In$_2$Sc$_5$N$_7$ (space group C2/m, no. 12), biaxial ε$_∥$ = -1.6%, (010) plane by PBEsol -> longest distance from Sc to its first shell of neighbours 2.259 Å, strain normal to the (010) plane 0.876 %
Al$_2$GaSc$_3$N$_6$ (space group Amm2, no. 38), biaxial ε$_∥$ = -2.4%, (100) plane by r2SCAN -> longest distance from Sc to its first shell of neighbours 2.260 Å, strain normal to the (100) plane 1.909 %
Al$_3$GaSc$_2$N$_6$ (space group Cm, no. 8), -0.5% axial strain in the [100] direction by PBEsol -> longest distance from Sc to its first shell of neighbours 2.229 Å, mean transverse strain 0.130 %
In$_3$Cu$_4$ScO$_8$ (space group C2/m, no. 12), biaxial ε$_∥$ = -0.8%, (001) plane by PBE -> longest distance from Sc to its first shell of neighbours 2.145 Å, strain normal to the (001) plane 0.872 %
Sc6InN7 (space group Immm) by LDA -> longest distance from Sc to its first shell of neighbours 2.247 Å
ordered Sc$_{0.5}$Al$_{0.5}$N (space group Cm, no. 8), +3% axial strain in the [001] direction by r2SCAN -> longest distance from Sc to its first shell of neighbours 2.161 Å, mean transverse strain -0.907 %
ScTaO4 (space group Pc), -2% biaxial strain in the (010) plane by r2SCAN -> longest distance from Sc to its first shell of neighbours 2.214 Å, strain normal to the (010) plane 1.390 %
Sc$_5$GaN$_6$ (space group Amm2, no. 38), biaxial ε$_∥$ = -1%, (001) plane by r2SCAN -> longest distance from Sc to its first shell of neighbours 2.226 Å, strain normal to the (001) plane 1.071 %
Ni$_2$MnScP$_2$ (space group Pmn2$_1$, no. 31), biaxial ε$_∥$ = +1%, (001) plane by PBEsol -> longest distance from Sc to its first shell of neighbours 2.845 Å, strain normal to the (001) plane -0.661 %
Sc$_3$La$_4$LuSi$_4$ (space group C2/m, no. 12), +0.5% axial strain in the [001] direction by PBEsol -> longest distance from Sc to its first shell of neighbours 3.065 Å, mean transverse strain -0.092 %
La3Sc2N5 (space group C2/m), at 1.5 GPa by PBEsol -> longest distance from Sc to its first shell of neighbours 2.615 Å, change in volume -1.084 %
ordered Sc$_{0.8}$In$_{0.2}$N (space group Immm, no. 71), biaxial ε$_∥$ = +0.8%, (010) plane by PBE -> longest distance from Sc to its first shell of neighbours 2.306 Å, strain normal to the (010) plane -0.529 %
ScZrGa2 (space group Pmmm), +2% biaxial strain in the (001) plane by PBEsol -> longest distance from Sc to its first shell of neighbours 3.105 Å, strain normal to the (001) plane -2.132 %
LaYSc2O6 (space group Cm), +2% biaxial strain in the (001) plane by LDA -> longest distance from Sc to its first shell of neighbours 2.242 Å, strain normal to the (001) plane -2.379 %
MoVNbSc (space group Pm, no. 6), +1.5% axial strain in the [100] direction by PBE -> longest distance from Sc to its first shell of neighbours 3.531 Å, mean transverse strain -0.538 %
InSc$_5$N$_6$ (space group C2/m, no. 12), biaxial ε$_∥$ = +0.5%, (100) plane by PBEsol -> longest distance from Sc to its first shell of neighbours 2.284 Å, strain normal to the (100) plane -0.264 %